At the r2SCAN level, Ru [P6₃/mmc] (sheared along [11̄00] on the (0001) plane with hydrostatic pressure held at 4 GPa, remaining stresses relaxed, stress and strain referenced to the hydrostatically compressed crystal) shows a smallest ruthenium–ruthenium separation at maximum stress between atoms that were neighbours at zero strain of 2.53 Å and a longest Ru–Ru bond length at peak stress (bonds as defined in the unstrained crystal) of 2.87 Å.

According to r2SCAN, RuSi [Pm3̄m] (stretched along [100], otherwise unconstrained) (remark: past the first instability in r2SCAN) has a smallest ruthenium–ruthenium separation at maximum stress between atoms that were neighbours at zero strain of 2.84 Å, a longest Ru–Ru bond length at peak stress (bonds as defined in the unstrained crystal) of 3.23 Å, a smallest silicon–silicon separation at maximum stress between atoms that were neighbours at zero strain of 2.84 Å, a longest Si–Si bond length at peak stress (bonds as defined in the unstrained crystal) of 3.23 Å, a smallest ruthenium–silicon separation at maximum stress between atoms that were neighbours at zero strain of 2.57 Å and a maximum Ru–Si bond length at peak stress (bonds as defined in the unstrained crystal) of 2.57 Å.